DFT results

We ran ωB97M-V/SMD//B3LYP-D4 with no outer waters on aqueous [VO(H2PO4)(H3PO4)(OH)(H2O)2]⁺ (distorted octahedral, singlet, ligand bound by 2 phosphoryl O, protonated at phosphoryl O ×5; ligand, in any protonation state: phosphate) and found that its minimum V–O(phosphoryl) Wiberg bond order is 0.50, its highest Wiberg bond order from V to the ligand's phosphoryl O is 0.55, its V–oxo bond order (Wiberg) is 2.22, its Wiberg bond order of the V–hydroxide bond is 1.08, its lowest V–O(H2O) WBI is 0.10 and its largest V–O(water) Wiberg bond index is 0.33.